Ru(0001) with a quarter monolayer of atomic oxygen adsorbed at hcp hollows in a (2×2) arrangement, O atom (bonded to 3 Ru of the surface) of adsorbed atomic O, adsorption density 0.99 nm⁻² by RPBE ΔSCF on r2SCAN+rVV10 geometries (remark: not checked against measurements; a bond of the surface opens) => work-function-corrected O 1s binding energy shift vs. O with 2 bonded H neighbours in H2O vapour (Φ of the adsorbate-free surface added) -4.70 eV
monoclinic gallium(III) oxide, nitrogen at an interstitial site, charge +2, C1 symmetry, local vibrational mode: the 2nd highest of 2 by PBEsol at r2SCAN's lattice (remark: its lab check passed, but had no case like this) => ν_harm 957 cm^-1
Mo in Im-3m, C-C pair (interstitial C), 108-site supercell, 3.67 Å apart, sharing 1 host neighbour, each C beside 6 Mo by r2SCAN (remark: not checked against measurements; the interaction reaches far, so further shells and periodic images may matter) => binding energy E_b (positive values indicate an attractive interaction) 0.298 eV
gas-phase oxidative addition NbCp(CO)3 + NH3 → NbH(NH2)Cp(CO)3 by transition-state theory with Eckart tunneling on PW6B95-D3(BJ)//ωB97X-D3(BJ) (remark: the same calculation in ωB97M-V missed its lab check on rates; may be far slower at low pressure) => log10 of the bimolecular rate constant in cm³/(molecule·s) at 100 °C (high-pressure limit) -18.4, log10 of the bimolecular rate constant in cm³/(molecule·s) at 200 °C (high-pressure limit) -17.4, log10 of the bimolecular rate constant in cm³/(molecule·s) at 300 °C (high-pressure limit) -16.8, log10 of the bimolecular rate constant in cm³/(molecule·s) at 400 °C (high-pressure limit) -16.2
adsorbate-free W(110), C atom (in C5H5Ru; bonded to H, 2 C and Ru; one of 5 alike) of the adsorbed product of the step RuCp2 → Ru(C5H5)* + C5H5*, adsorption density 0.88 nm⁻² by r2SCAN ΔSCF on r2SCAN+rVV10 geometries (remark: not checked against measurements; the product may have lower forms) => E_B(C 1s) + Φ(adsorbate-free surface) − E_B(C 1s, C bonded to H, 2 C and Ru in RuCp2 gas) -0.86 eV, initial-state part of the C 1s shift (relative to C bonded to H, 2 C and Ru in gaseous RuCp2, after adding the adsorbate-free surface's work function) 1.18 eV, final-state (screening) part of the C 1s shift (relative to C bonded to H, 2 C and Ru in gaseous RuCp2, after adding the adsorbate-free surface's work function) -2.04 eV
amorphous In-Ga-Zn oxide (In:Ga:Zn = 4:2:3), O atom (bonded to 1 In and 2 Zn; 2.22 Å from the defect) at an O vacancy (charge +2; the missing O was bonded to 2 In and 2 Ga; nearest metals Ga at 2.3 Å, In at 2.3 Å, Ga at 2.6 Å, In at 2.6 Å and In at 3.4 Å) by LAK on r2SCAN geometries (remark: such values missed their lab check; a learned potential made the glass; the sign means little, as η is near 1) => NQCC C_Q for ¹⁷O -3.92 MHz
reaction Ir(MeCp)(chd)* + O* → Ir(cyclo[C(CH2)CHCHCHCH])(chd)* + OH* on Ir(111), chd: 1,3-cyclohexadiene by rev-vdW-DF2 => d(C–H) at the transition state for the bond being cleaved 1.32 Å, transition-state H–O distance for the bond being formed 1.26 Å, abs(ν_imag) at the TS, rigid slab 1001 cm^-1, net Bader charge of the adsorbate at the transition state -0.52 e, zero-point vibrational energy correction to the forward reaction barrier -0.11 eV
Ta (tantalum) in Im-3m, freestanding 1.17 nm (110) film, 5-atomic-layer slab, ordered O adsorption on the top side at a coverage of 6.5 × 10¹⁴ atoms/cm² by PBEsol on rescaled r2SCAN geometries => electronic density of states D(E_F) per atom of the conducting material 1.26 states/(eV atom)
NH(CH3)2 adsorbed on clean Ni(111), undissociated, 1.20 molecules/nm² by vdW-DF2 => min. d(N–Ni), adsorbate N to surface Ni 2.15 Å
gaseous NbMe4, name: tetramethylniobium by ωB97M-V//ωB97X-D3(BJ) => Nb 4d character of the orbital vacated on vertical ionization 87 %, H 1s character of the orbital vacated on vertical ionization 10 %, RMS radius of the orbital vacated by vertical ionization 1.4 Å
MgCl2(10-14), reaction Mg* + 2 Cl* + CH3OH(g) → Mg vacancy + MgCl(OCH3)(g) + HCl(g) at a top Mg atom (originally bonded to 5 Cl), 1.56 nm² cell by ωB97M-V//r2SCAN+rVV10 (remark: r2SCAN+rVV10 missed its lab check on which materials etch) => total reaction energy per atom removed 4.24 eV
gaseous W(NtBu)2(NMe2)2 by PBE0-D3(BJ) => dipole moment of the molecule, μ 0.40 D, energy of the highest-lying occupied molecular orbital -5.62 eV, calculated E_gap (HOMO-LUMO) 5.31 eV, zero-point energy (ZPE) 1094.8 kJ mol⁻¹, S°_298 695 J/(mol K), ω of the strongest IR band (harmonic) 2980 cm^-1
aqueous cleavage of the Si-N bond of Si(OPO(OH)2)(OH)2-NHSiH3 (a cluster model of nitride in phosphoric acid) by water (helped by H3PO4), 3 additional explicit H₂O, etchant at 1 mol L⁻¹, associative reaction path by LC-ωPBE-D3(BJ)/SMD//B3LYP-D4 (remark: this method missed its lab check; ωB97M-V's Si-N barriers are far below those from measured etch rates) => Gibbs energy of activation at 25 °C taken as the largest increase from the reactants or any preceding minimum 20.9 kJ mol⁻¹, log10(k_Eyring/s⁻¹) per bond at 25 °C with 1 mol/L etchant 9.1
host-network oxygen near the interface of a-InGaZn4O7 covered by a-HfO2, 3.1 Å into the amorphous HfO2 from interface 2, total charge +1, reaction: O-H → H on another O, sought towards the channel's middle by r2SCAN + transition-state theory with a kT/h prefactor (remark: one path at one site in one model; not checked against measurements) => log10 of the zero-point-energy-corrected forward reaction frequency in Hz (s⁻¹) at 125 °C 10.9, log10 of the zero-point-energy-corrected forward reaction frequency in Hz (s⁻¹) at 400 °C 11.9
bare Cu(100) substrate, ordered monolayer of the phosphonic acid C11H25O3P (R-PO(OH)2 → RPO3H* + ½ H2, R = undecyl), areal density 4.51 nm⁻², 2-molecule supercell by rev-vdW-DF2 (remark: this kind of calculation missed its lab check; such tilts were far too large) => average chain tilt angle with respect to the surface normal 38.5 degrees
La-for-Ba substitution at the (100) 180° domain wall of tetragonal BaTiO3, under SrTiO3 epitaxial constraint on a and b, charge state +1, defect at (0, 0, 0) in paraelectric-cell coordinates, wall area per defect 65 Å², wall advancing as a flat plane by PBEsol on r2SCAN+rVV10 geometries (remark: not checked against measurements) => DW migration barrier, defect-free, same wall area 0.307 eV